Calculated properties

1. Nb<sub>2</sub>Co<sub>2</sub>In intermetallic (No. 127): PBEsol ΔH<sub>f</sub> -0.17 eV/atom
2. AuAlZn intermetallic (No. 129), m/n superlattice, m = 1, n = 1: SevenNet-0 (machine-learned potential) ΔH<sub>f</sub> -0.31 eV/atom
3. AlB2-type LuB2 (P6/mmm): PBEsol ΔH<sub>f</sub> -0.75 eV/atom
4. Ni2RuFeV2Hf2 (Pmm2), superlattice with 1/1 periodicity: MS-B86bl (remark: doubtful: it includes the strain energy of another functional's geometry) ΔH<sub>f</sub> -0.27 eV/atom
5. TaNbPt intermetallic (No. 69): HSE06 ΔH<sub>f</sub> -0.53 eV/atom
6. Hf2I5Br (Amm2): r²SCAN+D3(BJ) (remark: doubtful: it includes the strain energy of another functional's geometry) ΔH<sub>f</sub> -1.36 eV/atom
7. MgZnPb2Bi4 (P4/mmm), 1 + 1 superlattice: PBEsol ΔH<sub>f</sub> 0.04 eV/atom
8. LaYAg<sub>2</sub> intermetallic (No. 225): RPA@r²SCAN ΔH<sub>f</sub> -0.24 eV/atom
9. ordered Ta<sub>0.5</sub>Nb<sub>0.5</sub>Pd (No. 51), m/n superlattice, m = 1, n = 1: revTPSS (remark: doubtful: it includes the strain energy of another functional's geometry) ΔH<sub>f</sub> -0.31 eV/atom
10. niobium telluride Nb<sub>3</sub>Te (No. 223): WC (remark: doubtful: it includes the strain energy of another functional's geometry) ΔH<sub>f</sub> -0.23 eV/atom
11. CaGeN (No. 129): optB88-vdW ΔH<sub>f</sub> -0.83 eV/atom
12. MnCu<sub>4</sub>ZnIn<sub>2</sub> intermetallic (No. 123): AM05 (remark: doubtful: it includes the strain energy of another functional's geometry) ΔH<sub>f</sub> 0.05 eV/atom